at 0 K, r2SCAN+rVV10 predicts that wurtzite-stannite Cu2CdGeS4 (Pmn21) has a maximum rij^S of 2.75 pm/V, a constant-strain EO figure of merit n³r in the most favorable direction of 63.3 pm/V and a highest ratio of constant-strain n³r to relative permittivity along the field of 6.02 pm/V.
at 0 K, r2SCAN gives monoclinic CaZn2Se3 (Cc, monoclinic) a maximum rij^S of 3.80 pm/V, a highest ratio of constant-strain n³r to relative permittivity along the field of 5.35 pm/V and a constant-strain EO figure of merit n³r in the most favorable direction of 47.6 pm/V.
at 0 K, r2SCAN+rVV10 predicts that δ-GaSe (P63mc) has a maximum rij^S of 0.16 pm/V, a largest n³r at constant strain of 2.3 pm/V and a maximum clamped electro-optic figure of merit n³r/ε (ε along the field) of 0.348 pm/V.
at 0 K, r2SCAN+rVV10 predicts that wurtz-stannite Cu2CdSiSe4 has a maximum rij^S of 2.23 pm/V, a constant-strain EO figure of merit n³r in the most favorable direction of 53.9 pm/V and a highest ratio of constant-strain n³r to relative permittivity along the field of 5.05 pm/V.
at 0 K, r2SCAN+rVV10 predicts that chalcopyrite CdSnP2 (I-42d, tetragonal) has a maximum rij^S of 4.67 pm/V, a constant-strain EO figure of merit n³r in the most favorable direction of 160.6 pm/V and a highest ratio of constant-strain n³r to relative permittivity along the field of 12.12 pm/V.
at 0 K, r2SCAN predicts that tetragonal AgAlSiTe4 (I-4, tetragonal) has a maximum rij^S of 5.93 pm/V, a maximum clamped electro-optic figure of merit n³r/ε (ε along the field) of 14.24 pm/V and a largest n³r at constant strain of 144.8 pm/V.
at 0 K, r2SCAN gives chalcopyrite BeSnAs2 (I-42d, tetragonal) a maximum rij^S of 1.37 pm/V, a highest ratio of constant-strain n³r to relative permittivity along the field of 4.19 pm/V and a constant-strain EO figure of merit n³r in the most favorable direction of 55.2 pm/V.
at 0 K, r2SCAN+rVV10 gives orthorhombic Y4O4S3 (Amm2, orthorhombic) a maximum rij^S of 2.83 pm/V, a largest n³r at constant strain of 54.0 pm/V and a maximum clamped electro-optic figure of merit n³r/ε (ε along the field) of 5.11 pm/V.
at 0 K, r2SCAN gives defect chalcopyrite ZnGa2Te4 a maximum rij^S of 6.04 pm/V, a highest ratio of constant-strain n³r to relative permittivity along the field of 13.93 pm/V and a constant-strain EO figure of merit n³r in the most favorable direction of 161.3 pm/V.
at 0 K, r2SCAN gives orthorhombic Mg2HgS3 (Fdd2, orthorhombic) a maximum rij^S of 5.50 pm/V, a highest ratio of constant-strain n³r to relative permittivity along the field of 6.12 pm/V and a constant-strain EO figure of merit n³r in the most favorable direction of 59.5 pm/V.
at 0 K, r2SCAN predicts that CuAu-ordered Ga0.5Al0.5As has a maximum rij^S of 1.91 pm/V, a constant-strain EO figure of merit n³r in the most favorable direction of 58.0 pm/V and a highest ratio of constant-strain n³r to relative permittivity along the field of 4.94 pm/V.
at 0 K, r2SCAN gives orthorhombic Na2Ga2GeS6 (Fdd2, orthorhombic) a maximum rij^S of 1.42 pm/V, a highest ratio of constant-strain n³r to relative permittivity along the field of 1.59 pm/V and a constant-strain EO figure of merit n³r in the most favorable direction of 12.2 pm/V.
at 0 K, r2SCAN predicts that tetragonal Zn2TiO4 (P4322, tetragonal) has a maximum rij^S of 0.29 pm/V, a highest ratio of constant-strain n³r to relative permittivity along the field of 0.16 pm/V and a constant-strain EO figure of merit n³r in the most favorable direction of 3.1 pm/V.
at 0 K, r2SCAN+rVV10 gives zinc-blende CdTe (F-43m, cubic) a maximum rij^S of 6.51 pm/V, a largest n³r at constant strain of 133.4 pm/V and a maximum clamped electro-optic figure of merit n³r/ε (ε along the field) of 12.75 pm/V.
at 0 K, r2SCAN gives GaAlSb2 (P-4m2) a maximum rij^S of 4.11 pm/V, a constant-strain EO figure of merit n³r in the most favorable direction of 182.2 pm/V and a highest ratio of constant-strain n³r to relative permittivity along the field of 13.18 pm/V.
at 0 K, r2SCAN+rVV10 predicts that monoclinic CdZn2Te3 (Cc, monoclinic) has a maximum rij^S of 4.90 pm/V, a constant-strain EO figure of merit n³r in the most favorable direction of 105.9 pm/V and a highest ratio of constant-strain n³r to relative permittivity along the field of 10.11 pm/V.
at 0 K, r2SCAN+rVV10 gives hexagonal Sr(SH)Br (P63mc, hexagonal) a maximum rij^S of 1.23 pm/V, a largest n³r at constant strain of 5.7 pm/V and a maximum clamped electro-optic figure of merit n³r/ε (ε along the field) of 1.35 pm/V.
at 0 K, r2SCAN gives orthorhombic LiRa3Ti5Ta3O21 (Cmc21, orthorhombic) a maximum rij^S of 2.82 pm/V, a highest ratio of constant-strain n³r to relative permittivity along the field of 0.48 pm/V and a constant-strain EO figure of merit n³r in the most favorable direction of 32.8 pm/V.
at 0 K, the Pockels tensor predicts that monoclinic Tm4B6O15 (C2/c, monoclinic) has a maximum rij^S of 0.00 pm/V, a highest ratio of constant-strain n³r to relative permittivity along the field of 0.00 pm/V and a constant-strain EO figure of merit n³r in the most favorable direction of 0.0 pm/V.
at 0 K, r2SCAN+rVV10 gives monoclinic Zn2Si2As3P (C2, monoclinic) a maximum rij^S of 2.82 pm/V, a constant-strain EO figure of merit n³r in the most favorable direction of 96.8 pm/V and a highest ratio of constant-strain n³r to relative permittivity along the field of 7.95 pm/V.
at 0 K, r2SCAN+rVV10 gives tetragonal LiAlGeTe4 (I-4, tetragonal) a maximum rij^S of 11.57 pm/V, a largest n³r at constant strain of 266.9 pm/V and a maximum clamped electro-optic figure of merit n³r/ε (ε along the field) of 26.10 pm/V.
at 0 K, r2SCAN+rVV10 predicts that zinc-blende AlAs (F-43m) has a maximum rij^S of 1.08 pm/V, a largest n³r at constant strain of 25.3 pm/V and a maximum clamped electro-optic figure of merit n³r/ε (ε along the field) of 2.49 pm/V.
at 0 K, r2SCAN predicts that tetragonal NaYW2O8 (I-4, tetragonal) has a maximum rij^S of 1.66 pm/V, a highest ratio of constant-strain n³r to relative permittivity along the field of 1.10 pm/V and a constant-strain EO figure of merit n³r in the most favorable direction of 12.1 pm/V.
at 0 K, r2SCAN+rVV10 gives orthorhombic ZnAlON (Pmc21, orthorhombic) a maximum rij^S of 2.17 pm/V, a largest n³r at constant strain of 19.3 pm/V and a maximum clamped electro-optic figure of merit n³r/ε (ε along the field) of 2.24 pm/V.
at 0 K, r2SCAN+rVV10 gives orthorhombic K2Te3 (Cmc21, orthorhombic) a maximum rij^S of 68.97 pm/V, a largest n³r at constant strain of 3539.4 pm/V and a maximum clamped electro-optic figure of merit n³r/ε (ε along the field) of 172.9 pm/V.
at 0 K, r2SCAN gives cubic Si3As4 (P-43m, cubic) a maximum rij^S of 4.32 pm/V, a maximum clamped electro-optic figure of merit n³r/ε (ε along the field) of 14.649 pm/V and a largest n³r at constant strain of 212.0 pm/V.
at 0 K, r2SCAN gives tetragonal BaNdAlO4 (I4mm, tetragonal) a maximum rij^S of 10.96 pm/V, a highest ratio of constant-strain n³r to relative permittivity along the field of 2.81 pm/V and a constant-strain EO figure of merit n³r in the most favorable direction of 96.0 pm/V.
at 0 K, r2SCAN+rVV10 gives hexagonal Al4SiC4 (P63mc, hexagonal) a maximum rij^S of 1.01 pm/V, a largest n³r at constant strain of 21.8 pm/V and a maximum clamped electro-optic figure of merit n³r/ε (ε along the field) of 1.35 pm/V.
at 0 K, r2SCAN+rVV10 predicts that orthorhombic BiSb3S6 (Pmn21, orthorhombic) has a maximum rij^S of 7.06 pm/V, a largest n³r at constant strain of 351.3 pm/V and a maximum clamped electro-optic figure of merit n³r/ε (ε along the field) of 4.93 pm/V.
at 0 K, r2SCAN predicts that BeGeAs2 (I-42d) has a maximum rij^S of 1.61 pm/V, a maximum clamped electro-optic figure of merit n³r/ε (ε along the field) of 4.91 pm/V and a largest n³r at constant strain of 60.2 pm/V.
at 0 K, r2SCAN gives cubic ordered Cd0.75Zn0.25S (P-43m, cubic) a maximum rij^S of 3.42 pm/V, a maximum clamped electro-optic figure of merit n³r/ε (ε along the field) of 4.88 pm/V and a largest n³r at constant strain of 44.2 pm/V.
at 0 K, the Pockels tensor predicts that monoclinic C6O2N4F6 (P21/c, monoclinic) has a maximum rij^S of 0.00 pm/V, a maximum clamped electro-optic figure of merit n³r/ε (ε along the field) of 0.00 pm/V and a largest n³r at constant strain of 0.00 pm/V.